Computed values

Crystal; System; Functional; Remark; Result
ZrSSe-on-ZrS2 bilayer, AbC CbA stacked, with the ZrSSe layer ordered Se-Zr-S upward; stacking listed bottom to top, anions in uppercase, layers strained to a common in-plane lattice constant; HSE06-D3(BJ) on r2SCAN+rVV10 geometries; not checked against measurements; potential step (top vacuum minus bottom vacuum) 58.6 mV
PtSSe (S-Pt-Se from the top) on PtSe2 halfway between AbC AbC and AbC BcA stacking; stacking listed bottom to top, anions in uppercase, layers strained to a common in-plane lattice constant; rev-vdW-DF2; not checked against measurements; potential step (top vacuum minus bottom vacuum) -693.3 mV
180°-twisted heterobilayer of MgBr2 atop ZrSe2 with the stacking sequence AbC AcB; stacking listed bottom to top, anions in uppercase, layers strained to a common in-plane lattice constant; HSE06-D3(BJ) on r2SCAN+rVV10 geometries; not checked against measurements; potential step (top vacuum minus bottom vacuum) 93.1 mV
a bilayer of SnSSe (Se-Sn-S from the bottom) on SnS2 in AbC AcB stacking; sites lettered from the bottom, anions in capitals, strained to a common lattice; optB86b-vdW; not checked against measurements; "potential step (top vacuum minus bottom vacuum) -211.5 mV; frequency of the shearing vibration between rigid layers 20.1 cm-1; interlayer breathing mode of rigid layers 30.4 cm-1"
bilayer of GaSe-type Ga2SSe (S-Ga-Ga-Se from the bottom) in AbbA BccB stacking; stacking sequence read from the bottom up, capital letters denote anions; r2SCAN+rVV10; not checked against measurements; "potential step (top vacuum minus bottom vacuum) 411.9 mV; Δne transferred from the lower to the upper layer 0.83 ×10¹² cm⁻²"
bilayer of GaSe-type Ga2SSe (Se-Ga-Ga-S from the bottom) on HfS2 in AbC BaaB stacking; stacking listed bottom to top, anions in uppercase, layers strained to a common in-plane lattice constant; HSE06-D3(BJ) on r2SCAN+rVV10 geometries; not checked against measurements; potential step (top vacuum minus bottom vacuum) -243.1 mV
parallel CdI2-type ZnBr2-on-SnS2 bilayer, AbC AbC stacked; stacking listed bottom to top, anions in uppercase, layers strained to a common in-plane lattice constant; rev-vdW-DF2; not checked against measurements; "potential step (top vacuum minus bottom vacuum) 137.1 mV; frequency of the shearing vibration between rigid layers 16.5 cm-1; interlayer breathing mode of rigid layers 30.3 cm-1"
HfSSe (S-Hf-Se upward) on HfSe2, AbC CaB stacked heterobilayer; stacking listed bottom to top, anions in uppercase, layers strained to a common in-plane lattice constant; HSE06-D3(BJ) on r2SCAN+rVV10 geometries; not checked against measurements; potential step (top vacuum minus bottom vacuum) -47.7 mV
parallel bilayer of CdI2-type ZnBr2 on ZrS2 in AbC CaB stacking; stacking listed bottom to top, anions in uppercase, layers strained to a common in-plane lattice constant; optB86b-vdW; not checked against measurements; potential step (top vacuum minus bottom vacuum) 133.8 mV
bilayer of MoSiGeN4 (N-Si-N-Mo-N-Ge-N from the bottom) on WSi2N4 in AbBcBbA CbBaBbC stacking; stacking listed bottom to top, anions in uppercase, layers strained to a common in-plane lattice constant; HSE06-D3(BJ) on r2SCAN+rVV10 geometries; not checked against measurements; potential step (top vacuum minus bottom vacuum) -583.4 mV